We ran r²SCAN+rVV10 on initially bare tetragonal SrTiO3(001), TiO2-ended, after replacing 2.5 O per nm² by S (lateral cell area of 1.21 nm²) (remark: a rebuilt layer, which a real surface needn't reach) and found that its initial mean Bader charge of surface Sr later bonded to 1 added S is 1.62 e, its mean Bader charge of surface Sr bonded to 1 added S, after modification is 1.60 e, its starting mean length of the surviving Sr–O back bonds at surface Sr to which 1 added S will be bonded is 2.700 Å and its mean d(Sr–O) of intact back bonds, post-modification, surface Sr with 1 added S is 2.707 Å.
When initially unpassivated HfN(100) with fluorine adsorbed to an areal density of 19.6 atoms/nm² (lateral cell area of 0.81 nm²) is calculated with r²SCAN+rVV10 (remark: a rebuilt layer, which a real surface needn't reach; the slab may be too thin), the average Bader atomic charge before the modification, for lifted surface Hf bonded to 1 of the added F is 1.95 e, the mean q_Bader(Hf) after modification, lifted surface Hf bonded to 1 added F atoms is 2.42 e, the avg. Hf–N backbond length, pre-modification (only bonds left intact, raised surface Hf with 1 added F attached) is 2.271 Å and the d_avg of uncleaved hafnium–nitrogen back bonds once the surface is modified (lifted surface Hf carrying 1 added F) is 2.301 Å.
We ran r²SCAN+rVV10 on AlN(0001) after 4.0 HCl per nm² adsorb on a surface having three Al–NH2 and one Al–NH3 per four top-layer Al atoms (lateral cell area of 1.00 nm²) (remark: the polar slab has an unscreened field) and found that its average Bader atomic charge before the modification, for lifted surface N bonded to 1 of the added H is -1.53 e and its mean q_Bader(N) after modification, lifted surface N bonded to 1 added H atoms is -1.12 e.
We ran r²SCAN+rVV10 on initially bare 4H-SiC(11-20) after adsorption of 3.7 O per nm² (lateral cell area of 1.07 nm²) (remark: a lower structure may exist; a rebuilt layer, which a real surface needn't reach) and found that its initial mean Bader charge of surface Si later bonded to 1 added O is 2.79 e, its mean Bader charge of surface Si bonded to 1 added O, after modification is 2.81 e, its starting mean length of the surviving Si–C back bonds at surface Si to which 1 added O will be bonded is 1.831 Å and its mean d(Si–C) of intact back bonds, post-modification, surface Si with 1 added O is 1.900 Å.
When hydroxylated MgO(111) with 9.8 of its 13.1 bridging OH groups per nm² replaced by Br (lateral cell area of 0.92 nm²) is calculated with r²SCAN+rVV10 (remark: a rebuilt layer, which a real surface needn't reach), the initial mean Bader charge of surface Mg later bonded to 1 added Br is 1.75 e, the mean Bader charge of surface Mg bonded to 1 added Br, after modification is 1.73 e, the starting mean length of the surviving Mg–O back bonds at surface Mg to which 1 added Br will be bonded is 2.081 Å and the mean d(Mg–O) of intact back bonds, post-modification, surface Mg with 1 added Br is 2.021 Å.
When Ge(111), with one H on each top Ge atom, after adsorbing 9.6 H per nm² (1.25 nm² cell) is calculated with r²SCAN+rVV10 (remark: a rebuilt layer, which a real surface needn't reach), the initial mean Bader charge of surface Ge later bonded to 1 added H is 0.12 e, the mean Bader charge of surface Ge bonded to 1 added H, after modification is 0.43 e, the initial mean bond distance to back-bonded Ge neighbors, intact bonds, for surface Ge that takes up 1 added H is 2.443 Å and the average backbond length to Ge after the modification for surface Ge bound to 1 of the added H (intact backbonds only) is 2.431 Å.
When HCl-covered hexagonal La2O3(0001) (5.8 HCl per nm², starting from the bare surface) (lateral cell area of 1.20 nm²) is calculated with r²SCAN+rVV10 (remark: a rebuilt layer, which a real surface needn't reach), the initial mean Bader charge of surface La later bonded to 2 added Cl is 2.09 e, the mean Bader charge of surface La bonded to 2 added Cl, after modification is 2.12 e, the starting mean length of the surviving La–O back bonds at surface La to which 2 added Cl will be bonded is 2.523 Å and the mean d(La–O) of intact back bonds, post-modification, surface La with 2 added Cl is 2.565 Å.
When originally adsorbate-free Si(100) with buckled dimer rows in p(2×2) order, with 13.5 S nm⁻² added by adsorption (lateral cell area of 1.18 nm²) is calculated with r²SCAN+rVV10 (remark: a rebuilt layer, which a real surface needn't reach), the initial mean Bader charge of surface Si later bonded to 1 added S is 0.08 e, the mean Bader charge of surface Si bonded to 1 added S, after modification is 0.64 e, the initial mean bond distance to back-bonded Si neighbors, intact bonds, for surface Si that takes up 1 added S is 2.380 Å and the average backbond length to Si after the modification for surface Si bound to 1 of the added S (intact backbonds only) is 2.389 Å.
We ran r²SCAN+rVV10 on a rutile-type GeO2(110) slab with 2.8 HF per nm² adsorbed on its originally bare surface (lateral cell area of 1.07 nm²) (remark: sensitive to the slab's thickness) and found that its initial mean Bader charge of surface O later bonded to 1 added H is -1.23 e, its mean Bader charge of surface O bonded to 1 added H, after modification is -1.24 e, its starting mean length of the surviving O–Ge back bonds at surface O to which 1 added H will be bonded is 1.787 Å and its mean d(O–Ge) of intact back bonds, post-modification, surface O with 1 added H is 1.922 Å.
When initially unpassivated GaAs(110) with bromine adsorbed to an areal density of 11.8 atoms/nm² (lateral cell area of 1.35 nm²) is calculated with r²SCAN+rVV10 (remark: a rebuilt layer, which a real surface needn't reach), the average Bader atomic charge before the modification, for lifted surface As bonded to 2 of the added Br is -0.63 e and the mean q_Bader(As) after modification, lifted surface As bonded to 2 added Br atoms is 0.74 e.
We ran r²SCAN+rVV10 on α-quartz SiO2(10-10) with 7.6 vicinal silanols per nm², after adsorbing 6.1 HF per nm² (1.31 nm² cell) and found that its initial mean Bader charge of surface Si later bonded to 1 added F is 3.36 e, its mean Bader charge of surface Si bonded to 1 added F, after modification is 3.37 e, its starting mean length of the surviving Si–O back bonds at surface Si to which 1 added F will be bonded is 1.616 Å and its mean d(Si–O) of intact back bonds, post-modification, surface Si with 1 added F is 1.607 Å.
When HBr/a-InGaZnO4 (coverage 12.0 nm⁻², clean starting surface) (lateral cell area of 1.16 nm²) is calculated with r²SCAN+rVV10 (remark: a rebuilt layer, which a real surface needn't reach; one patch of a glass that a learned potential made), the initial mean Bader charge of surface Ga later bonded to 1 added Br is 1.91 e, the mean Bader charge of surface Ga bonded to 1 added Br, after modification is 1.86 e, the starting mean length of the surviving Ga–O back bonds at surface Ga to which 1 added Br will be bonded is 1.874 Å and the mean d(Ga–O) of intact back bonds, post-modification, surface Ga with 1 added Br is 1.884 Å.
We ran r²SCAN+rVV10 on a rearranged form of bare monoclinic ZrO2(001), after replacing 8.4 O per nm² by S (lateral cell area of 1.07 nm²) (remark: a rebuilt layer, which a real surface needn't reach) and found that its initial mean Bader charge of surface Zr later bonded to 2 added S is 2.61 e, its mean Bader charge of surface Zr bonded to 2 added S, after modification is 2.45 e, its starting mean length of the surviving Zr–O back bonds at surface Zr to which 2 added S will be bonded is 2.190 Å and its mean d(Zr–O) of intact back bonds, post-modification, surface Zr with 2 added S is 2.215 Å.
We ran r²SCAN+rVV10 on initially unpassivated In0.5Ga0.5As(110) with chlorine adsorbed to an areal density of 2.7 atoms/nm² (lateral cell area of 1.46 nm²) (remark: a rebuilt layer, which a real surface needn't reach; the alloy is an ordered stand-in) and found that its initial mean Bader charge of surface In later bonded to 1 added Cl is 0.79 e, its mean Bader charge of surface In bonded to 1 added Cl, after modification is 0.96 e, its starting mean length of the surviving In–As back bonds at surface In to which 1 added Cl will be bonded is 2.636 Å and its mean d(In–As) of intact back bonds, post-modification, surface In with 1 added Cl is 2.584 Å.
When a rearranged form of bare C54-TiSi2(001), after adsorbing 11.5 O per nm² (lateral cell area of 1.57 nm²) is calculated with r²SCAN+rVV10 (remark: a rebuilt layer, which a real surface needn't reach; r2SCAN+rVV10's magnetism here may be an artefact), the average Bader atomic charge before the modification, for lifted surface Si bonded to 4 of the added O is -0.53 e and the mean q_Bader(Si) after modification, lifted surface Si bonded to 4 added O atoms is 3.33 e.
We ran r²SCAN+rVV10 on initially clean cubic TaN(100) after adsorption of 10.4 H atoms per nm² (lateral cell area of 0.77 nm²) (remark: a rebuilt layer, which a real surface needn't reach; the slab may be too thin; the starting surface has a lower form) and found that its initial mean Bader charge of surface Ta later bonded to 2 added H is 1.90 e, its mean Bader charge of surface Ta bonded to 2 added H, after modification is 1.80 e, its starting mean length of the surviving Ta–N back bonds at surface Ta to which 2 added H will be bonded is 2.182 Å and its mean d(Ta–N) of intact back bonds, post-modification, surface Ta with 2 added H is 2.207 Å.
We ran r²SCAN+rVV10 on H/Ru(10-10) with 8.7 H atoms nm⁻² adsorbed on the originally clean surface (lateral cell area of 0.92 nm²) (remark: its electronic state is in doubt; r2SCAN+rVV10's magnetism here may be an artefact) and found that its initial mean Bader charge of surface Ru later bonded to 2 added H is -0.04 e, its mean Bader charge of surface Ru bonded to 2 added H, after modification is 0.16 e, its initial mean bond distance to back-bonded Ru neighbors, intact bonds, for surface Ru that takes up 2 added H is 2.627 Å and its average backbond length to Ru after the modification for surface Ru bound to 2 of the added H (intact backbonds only) is 2.657 Å.
When GaN(10-10), with one OH on each top Ga and one H on each top N, after adsorbing 6.1 HCl per nm² (0.99 nm² cell) is calculated with r²SCAN+rVV10 (remark: a rebuilt layer, which a real surface needn't reach), the initial mean Bader charge of surface Ga later bonded to 1 added Cl is 1.75 e, the mean Bader charge of surface Ga bonded to 1 added Cl, after modification is 1.68 e, the starting mean length of the surviving Ga–N back bonds at surface Ga to which 1 added Cl will be bonded is 1.946 Å and the mean d(Ga–N) of intact back bonds, post-modification, surface Ga with 1 added Cl is 1.925 Å.
When I/Rh(100) with 13.9 I atoms nm⁻² adsorbed on the originally clean surface (lateral cell area of 1.15 nm²) is calculated with r²SCAN+rVV10 (remark: a rebuilt layer, which a real surface needn't reach; its electronic state is in doubt; r2SCAN+rVV10's magnetism here may be an artefact), the average Bader atomic charge before the modification, for lifted surface Rh bonded to 5 of the added I is -0.04 e and the mean q_Bader(Rh) after modification, lifted surface Rh bonded to 5 added I atoms is 0.22 e.
When F-substituted rutile SnO2(110) (initially bare, 0.8 O/nm² replaced, 2 F per O) (lateral cell area of 1.29 nm²) is calculated with r²SCAN+rVV10 (remark: sensitive to the slab's thickness), the initial mean Bader charge of surface Sn later bonded to 1 added F is 2.55 e, the mean Bader charge of surface Sn bonded to 1 added F, after modification is 2.62 e, the starting mean length of the surviving Sn–O back bonds at surface Sn to which 1 added F will be bonded is 2.081 Å and the mean d(Sn–O) of intact back bonds, post-modification, surface Sn with 1 added F is 2.067 Å.
When F/Pd(111) with 11.4 F atoms nm⁻² adsorbed on the originally clean surface (lateral cell area of 0.79 nm²) is calculated with r²SCAN+rVV10 (remark: a rebuilt layer, which a real surface needn't reach; its electronic state is in doubt; r2SCAN+rVV10's magnetism here may be an artefact), the initial mean Bader charge of surface Pd later bonded to 2 added F is -0.04 e, the mean Bader charge of surface Pd bonded to 2 added F, after modification is 0.37 e, the initial mean bond distance to back-bonded Pd neighbors, intact bonds, for surface Pd that takes up 2 added F is 2.754 Å and the average backbond length to Pd after the modification for surface Pd bound to 2 of the added F (intact backbonds only) is 2.793 Å.
We ran r²SCAN+rVV10 on a Cu2O(111) slab with 4.8 HCl per nm² adsorbed on its originally bare surface (lateral cell area of 1.24 nm²) (remark: a rebuilt layer, which a real surface needn't reach) and found that its average Bader atomic charge before the modification, for lifted surface O bonded to 2 of the added H is -1.08 e and its mean q_Bader(O) after modification, lifted surface O bonded to 2 added H atoms is -1.19 e.
We ran r²SCAN+rVV10 on amorphous HfO2 with F (rearranged, 5.0 HF adsorbed per nm²) (lateral cell area of 1.20 nm²) (remark: a rebuilt layer, which a real surface needn't reach; one patch of a glass that a learned potential made) and found that its initial mean Bader charge of surface F later bonded to 1 added H is -0.77 e, its mean Bader charge of surface F bonded to 1 added H, after modification is -0.76 e, its starting mean length of the surviving F–Hf back bonds at surface F to which 1 added H will be bonded is 2.095 Å and its mean d(F–Hf) of intact back bonds, post-modification, surface F with 1 added H is 2.155 Å.
When initially bare α-MoO3(010), after replacing 5.4 O per nm² by S (lateral cell area of 1.29 nm²) is calculated with r²SCAN+rVV10 (remark: the slab may be too thin), the initial mean Bader charge of surface Mo later bonded to 1 added S is 2.80 e, the mean Bader charge of surface Mo bonded to 1 added S, after modification is 2.47 e, the starting mean length of the surviving Mo–O back bonds at surface Mo to which 1 added S will be bonded is 1.952 Å and the mean d(Mo–O) of intact back bonds, post-modification, surface Mo with 1 added S is 1.949 Å.
We ran r²SCAN+rVV10 on diamond(111), with one H on each top C atom, after replacing 1.1 H per nm² by F (lateral cell area of 0.88 nm²) and found that its initial mean Bader charge of surface C later bonded to 1 added F is 0.02 e, its mean Bader charge of surface C bonded to 1 added F, after modification is 0.48 e, its initial mean bond distance to back-bonded C neighbors, intact bonds, for surface C that takes up 1 added F is 1.532 Å and its average backbond length to C after the modification for surface C bound to 1 of the added F (intact backbonds only) is 1.529 Å.